Simulation summary

gas-phase reaction RuF6 → RuF5 + F by PBE0-D3(BJ) (remark: not checked against measurements) → bond dissociation enthalpy at 298 K 168.0 kJ/mol, reaction entropy ΔSr (298 K, 1 bar) 147 J/(mol K)
W(110)/w-AlN(0001)/W(110) capacitor in short circuit, single-domain film of 6 cation layers, sharp interfaces, bcc W electrodes strained to the film lattice by TASK on r2SCAN+rVV10 geometries (remark: the same calculation in HSE06 missed its lab check; the film is so thin that its interfaces distort its middle) → electron barrier height for polarization directed away from the interface 2.84 eV, electron barrier Φe at the interface with positive bound polarization charge 3.75 eV, EF − EV at the interface that the polarisation points away from 3.20 eV, hole SBH at the interface on the head side of the polarization vector 2.29 eV
RuAl (ruthenium monoaluminide) in Pm-3m, [111] tensile test at a constant confining pressure of 4 GPa, other stresses relaxed, stress and strain measured from the hydrostatically compressed state by RPBE (remark: not checked against measurements; in r2SCAN an instability sets in before the peak) → ideal strength in tension (first peak of the true stress vs. strain curve) 22.9 GPa, nominal tensile strain at the stress maximum 17.5 %
amorphous In-Zn-O with In:Zn = 1:1, Zn atom (bonded to 4 O; 2.74 Å from the defect) at interstitial H (charge -1; as a hydroxyl; nearest metals In at 2.6 Å, In at 2.6 Å, Zn at 2.7 Å, In at 2.7 Å and Zn at 2.7 Å) by LAK on r2SCAN geometries (remark: such values missed their lab check; a learned potential made the glass; the structure isn't a minimum in HSE06; it may ionize in a larger cell; metals trap two of the electrons, and in HSE06 such forms are almost never as stable as charge +1; includes a lasting rearrangement of the glass) → zinc-67 quadrupolar coupling C_Q 19.4 MHz
reactant complex of the gas-phase protolysis Pt(acac)2 + N2H4 → Pt(NH2NH)(acac) + Hacac, singlet; Hacac: acetylacetone (enol), acac: acetylacetonate by PBE0-D3(BJ)//ωB97X-D3(BJ) (remark: not checked against measurements) → relative enthalpy at 298 K (vs. separated reactants) -26.1 kJ/mol
GaN(0001), with OH on three in four of the top Ga atoms and H2O on the rest, reaction O-H* + Hf(NMe2)4 → O-Hf(NMe2)3* + HNMe2 (first ligand exchange), 1.05 nm² cell by RPBE//r2SCAN+rVV10 (remark: not checked against measurements; other bonds change too; the polar slab has an unscreened field) → reaction energy with both reactants and products at infinite separation -1.02 eV, reaction energy from separated reactants to adsorbed products, before desorption 0.53 eV
CH₃N(CH₂)NH₂(ads) → CH₂N(CH₂)NH₂(ads) + H(ads) on the Cu(111) surface by harmonic transition-state theory on RPBE//rev-vdW-DF2 → log10 k_fwd (s⁻¹) at 200 °C 7.5, log10 k_fwd (s⁻¹) at 300 °C 8.7, log10 k_fwd (s⁻¹) at 400 °C 9.6, log10 of the reverse rate coefficient in s⁻¹ per surface site at 300 °C, for unit coverages of the reacting species 12.4
Pca2_1 ZrO₂:(Ga,Sc) with 6.25% Ga and 6.25% Sc on the cation sublattice and 3.12% charge-compensating V_O on the O sublattice, cell and ions relaxed to zero stress, single Zr₂₈Ga₂Sc₂O₆₂ SQS cell by PBEsol (remark: not checked against measurements; the polar phase is strongly distorted; uncertain, as one strain is very soft) → arithmetic mean of the Voigt and Reuss bulk moduli 185 GPa, GH 77 GPa